DFT results

| Compound | Case | Theory | Remark | Result |
|---|---|---|---|---|
| porous organosilicate glass (SiCOH) with two methyl groups to three Si (modelled as Si27C18O45H54) | one HF molecule, at one cell's lowest site, centred 2.65 Å from the nearest atom of the undisturbed glass, closest contact H to O 1.66 Å, at rest | r²SCAN+rVV10 | the glass is a bond-switching model | Bader charge q$_{mol}$ of the molecule -0.04 e; molecular bond distance d$_{mol}$ 0.954 angstrom; maximum atomic displacement of the glass 0.15 angstrom; glass strain energy 0.04 eV |
| a-SiC:H with 42 at.% H (modeled as Si$_{40}$C$_{44}$H$_{60}$) | one HF molecule, energetically preferred site in one glass model, centered 2.22 Å from the nearest atom of the unperturbed network, closest approach H–H at 1.45 Å, guest at rest | r²SCAN+rVV10 | the glass is a bond-switching model | Bader charge q$_{mol}$ of the molecule -0.07 e; molecular bond distance d$_{mol}$ 0.955 angstrom; maximum atomic displacement of the glass 0.15 angstrom; glass strain energy 0.05 eV |
| hydrogenated amorphous silicon carbonitride (a-SiCN:H, 21 at.% H, Si$_{46}$N$_{32}$C$_{26}$H$_{28}$ cell) | one N2 molecule, guest stationary in the most stable position of one cell, its centre 2.36 Å from the nearest atom of the empty glass, nearest guest–host pair N–H at 2.20 Å | r²SCAN+rVV10 | the glass is a bond-switching model; for the intact gas, which may also react with the glass | Bader charge q$_{mol}$ of the molecule -0.03 e; molecular bond distance d$_{mol}$ 1.112 angstrom; maximum atomic displacement of the glass 0.07 angstrom; glass strain energy 0.01 eV |
| low-density amorphous SiO$_2$ | one H2 molecule, at the top of the barrier in one periodic cell's bottleneck, closest contact 2.95 Å between H of the gas and O of the glass, opening centred 3.24 Å from the nearest atom of the undisturbed structure | r²SCAN+rVV10 | the glass is a bond-switching model; the top is approximate, as no saddle converged | Bader charge q$_{mol}$ of the molecule 0.00 e; molecular bond distance d$_{mol}$ 0.744 angstrom; maximum atomic displacement of the glass 0.01 angstrom; glass strain energy 0.00 eV |
| a-C:H with 36 at.% H (modeled as C$_{96}$H$_{54}$) | one CO2 molecule, TS geometry, diffusion bottleneck of a single cell, 17-atom C ring, center 1.46 Å from the nearest atom of the guest-free host, shortest contact d(O–H) = 1.98 Å | r²SCAN+rVV10 | the glass is a bond-switching model; for the intact gas, which may also react with the glass | Bader charge q$_{mol}$ of the molecule -0.08 e; maximum bond length in the molecule 1.172 angstrom; maximum atomic displacement of the glass 0.70 angstrom; glass strain energy 0.85 eV |
| non-crystalline SiO$_2$ with 1 mol of OH per 6 mol of Si (simulation cell Si$_{36}$O$_{75}$H$_6$) | one H2O molecule, guest at the saddle point in one glass model's migration bottleneck, inside a ring with 7 Si and 7 O members, centred 2.04 Å from the nearest atom before gas insertion, tightest contact H to O 1.97 Å | r²SCAN+rVV10 | the glass is a bond-switching model | Bader charge q$_{mol}$ of the molecule 0.00 e; maximum bond length in the molecule 0.968 angstrom; maximum atomic displacement of the glass 0.55 angstrom; glass strain energy 0.39 eV |
| low-k organosilicate glass (SiCOH) with a 1:3 CH3:Si ratio (Si$_{30}$C$_{10}$O$_{55}$H$_{30}$ supercell) | one HCl molecule, guest stationary in the most stable position of one cell, its centre 2.44 Å from the nearest atom of the empty glass, nearest guest–host pair H–O at 1.92 Å | r²SCAN+rVV10 | the glass is a bond-switching model | Bader charge q$_{mol}$ of the molecule -0.01 e; molecular bond distance d$_{mol}$ 1.299 angstrom; maximum atomic displacement of the glass 0.42 angstrom; glass strain energy 0.04 eV |
| a-SiOCN containing 11 at.% H (Si$_{40}$O$_{40}$N$_{18}$C$_{10}$H$_{14}$ cell) | one HCl molecule, guest stationary in the most stable position of one cell, its centre 2.77 Å from the nearest atom of the empty glass, nearest guest–host pair H–O at 1.99 Å | r²SCAN+rVV10 | the glass is a bond-switching model; for the intact gas, which may also react with the glass | Bader charge q$_{mol}$ of the molecule 0.00 e; molecular bond distance d$_{mol}$ 1.297 angstrom; maximum atomic displacement of the glass 0.05 angstrom; glass strain energy 0.02 eV |